First-principles data

bare W(110), reaction Hf(NMe2)4 → C8H23HfN4* + H* (by C-H scission; Hf(NMe2)4 = tetrakis(dimethylamido)hafnium) at a full inhibitor layer of butanethiol (bound by BuSH → C4H9S* + ½ H2; 6.1 per nm²), 1.48 nm² cell, gas at 10 Pa; transition-state theory on optB88-vdW//r2SCAN+rVV10 (remark: not checked against measurements; from a constrained structure, not a true saddle; with estimated vibrations); Arrhenius activation energy of the reaction from the adsorbed state (250 °C) 7.14 eV; log10 of the rate constant of the reaction from the adsorbed state in s⁻¹ (250 °C) -60.3; log10 of the reaction probability per collision (250 °C) -74.0
Cu2O(100) with 5.6 bridging OH per nm² (a model of copper's native oxide), carrying the product of CoCp(CO)2 → C7H4CoO2* + H* (by C-H scission), reaction Co(CO)2(C5H4)* + H2 → Co(CO)(C5H4)(H2)* + CO (with the co-reactant's H-H bond parted), 1.43 nm² supercell, gas pressure 10 Pa; transition-state theory on rev-vdW-DF2//r2SCAN+rVV10 (remark: not checked against measurements; a higher saddle may lie on the way; a spin crossing wasn't calculated; an approximate top, which may be no true saddle; its electronic state is in doubt; the precursor's own reaction is doubtful; with estimated vibrations); Arrhenius activation energy of the reaction from the adsorbed state (250 °C) 2.19 eV; log10 of the rate constant of the reaction from the adsorbed state in s⁻¹ (250 °C) -9.0; log10 of the reverse rate constant in s⁻¹ (250 °C) 0.0; log10 of the reaction probability per collision (250 °C) -22.2
amorphous HfO2 with 6.7 OH per 100 Å² of surface, reaction O-H* + InMe3 → O-InMe2* + CH4 (InMe3 = trimethylindium) at a full inhibitor layer of butanethiol (bound by BuSH + OH* → C4H9S* + H2O; 3.3 per nm²), less one molecule per cell,, 1.19 nm² supercell, gas pressure 10 Pa; transition-state theory on r2SCAN+rVV10 (remark: not checked against measurements; one patch of a glass that a learned potential made; with estimated vibrations); Arrhenius activation energy of the reaction from the adsorbed state (250 °C) 0.72 eV; log10 of the prefactor of the reaction from the adsorbed state in s⁻¹ (250 °C) 13.2; log10 of the rate constant of the reaction from the adsorbed state in s⁻¹ (250 °C) 6.2; log10 of the reverse rate constant in s⁻¹ (250 °C) -3.6; Arrhenius activation energy of desorption of the gaseous product (250 °C) 0.07 eV; log10 of the prefactor of desorption of the gaseous product in s⁻¹ (250 °C) 12.9
amorphous SiO2 with 4.1 OH per 100 Å² of surface, reaction C6H15Si* + H2O → C6H16OSi + H* at a full inhibitor layer of butyl(dimethylamino)dimethylsilane (bound by SiMe2(nBu)(NMe2) + H* → SiC6H15* + C2H7N; 2.1 per nm²), 1.45 nm² supercell, gas pressure 10 Pa; transition-state theory on HSE06-D3(BJ)//r2SCAN+rVV10 (remark: r2SCAN+rVV10 missed its lab check on layers' densities and losses; a higher saddle may lie on the way; one patch of a glass that a learned potential made; the slab has a lower form); Arrhenius activation energy of the reaction from the adsorbed state (250 °C) 1.46 eV; log10 of the rate constant of the reaction from the adsorbed state in s⁻¹ (250 °C) -1.7; log10 of the reverse rate constant in s⁻¹ (250 °C) -0.6; log10 of the reaction probability per collision (250 °C) -15.5
bare Cu(111) surface, reaction Ru(EtCp)2 → C14H17Ru* + H* (by C-H scission; Ru(EtCp)2 = bis(ethylcyclopentadienyl)ruthenium) at a full inhibitor layer of (dimethylamino)dimethyl(octyl)silane (bound by SiMe2(nOct)(NMe2) → SiC12H28N* + ½ H2; 1.3 per nm²), 1.48 nm² supercell, gas pressure 10 Pa; transition-state theory on optB88-vdW//r2SCAN+rVV10 (remark: not checked against measurements; an unconfirmed saddle; the inhibitors move aside, over an unknown barrier; with estimated vibrations); Arrhenius activation energy of the reaction from the adsorbed state (250 °C) 1.70 eV; log10 of the rate constant of the reaction from the adsorbed state in s⁻¹ (250 °C) -2.5; log10 of the reverse rate constant in s⁻¹ (250 °C) 4.4; log10 of the reaction probability per collision (250 °C) -12.5
bare Ru(10-10) surface, reaction [C6H5N]H* + Hf(NMe2)4 → [C6H5N]Hf(NMe2)3* + HNMe2 (Hf(NMe2)4 = tetrakis(dimethylamido)hafnium) at a full inhibitor layer of aniline (bound by aniline → C6H6N* + ½ H2; 3.3 per nm²), 0.92 nm² supercell, gas pressure 10 Pa; transition-state theory on optB88-vdW//r2SCAN+rVV10 (remark: not checked against measurements; crowded by its periodic images; its electronic state is in doubt; r2SCAN+rVV10's magnetism here may be an artefact; with estimated vibrations); Arrhenius activation energy of the reaction from the adsorbed state (250 °C) 1.35 eV; log10 of the rate constant of the reaction from the adsorbed state in s⁻¹ (250 °C) -4.7
hydroxylated monoclinic ZrO2(-111), with 4.5 bridging OH per nm², reaction O-H* + Zr(NMe2)4 → O-Zr(NMe2)3* + HNMe2 (Zr(NMe2)4 = tetrakis(dimethylamido)zirconium) at a full inhibitor layer of butanethiol (bound by BuSH + OH* → C4H9S* + H2O; 3.0 per nm²), less one molecule per cell,, 1.33 nm² cell, gas at 10 Pa; transition-state theory on optB88-vdW//r2SCAN+rVV10 (remark: not checked against measurements; an unconfirmed saddle; other bonds change too; with estimated vibrations); Arrhenius activation energy of the reaction from the adsorbed state (250 °C) 0.34 eV; log10 of the rate constant of the reaction from the adsorbed state in s⁻¹ (250 °C) 9.8; log10 of the reverse rate constant in s⁻¹ (250 °C) 11.0; log10 of the reaction probability per collision (250 °C) -1.1
bare TiN(100) surface, reaction [C4H7O]* + Mo(CO)6 → [C4H7O]Mo(CO)5* + CO at a full inhibitor layer of butanal (bound by butanal → C4H7O* + ½ H2; 5.6 per nm²), 1.78 nm² supercell, gas pressure 10 Pa; transition-state theory on optB88-vdW//r2SCAN+rVV10 (remark: not checked against measurements; an unconfirmed saddle; with estimated vibrations); Arrhenius activation energy of the reaction from the adsorbed state (250 °C) 2.65 eV; log10 of the rate constant of the reaction from the adsorbed state in s⁻¹ (250 °C) -14.9; log10 of the reverse rate constant in s⁻¹ (250 °C) 9.5; log10 of the reaction probability per collision (250 °C) -25.3
Al2O3 (amorphous, 7.2 surface F per nm²), reaction Ru(tmm)(CO)3 → Ru(tmm)(CO)2* + CO (Ru(tmm)(CO)3 = tricarbonyl(trimethylenemethane)ruthenium) at a full inhibitor layer of aniline (bound by aniline → aniline*; 0.9 per nm²), 1.11 nm² supercell, gas pressure 10 Pa; transition-state theory on optB88-vdW//r2SCAN+rVV10 (remark: not checked against measurements; an unconfirmed saddle; one patch of a glass that a learned potential made; the slab has a lower form; with estimated vibrations); Arrhenius activation energy of the reaction from the adsorbed state (250 °C) 1.78 eV; log10 of the rate constant of the reaction from the adsorbed state in s⁻¹ (250 °C) -4.4; log10 of the reverse rate constant in s⁻¹ (250 °C) 10.3; log10 of the reaction probability per collision (250 °C) -14.6
a-MoO3 surface (4.1 OH nm⁻²) representing the native oxide of molybdenum, reaction C2H5O* + H2 → EtOH + H* at a full inhibitor layer of ethanol (bound by EtOH + OH* → C2H5O* + H2O; 3.4 per nm²), 1.46 nm² supercell, gas pressure 10 Pa; transition-state theory on optB88-vdW//r2SCAN+rVV10 (remark: r2SCAN+rVV10 missed its lab check on layers' densities and losses; one patch of a glass that a learned potential made); Arrhenius activation energy of the reaction from the adsorbed state (250 °C) 1.59 eV; log10 of the rate constant of the reaction from the adsorbed state in s⁻¹ (250 °C) -4.5; log10 of the reverse rate constant in s⁻¹ (250 °C) 13.0; log10 of the reaction probability per collision (250 °C) -17.6